Computed values

Sb2Po2Te (C2/m) / r2SCAN+rVV10 / net magnetization 0.00 μ_B/atom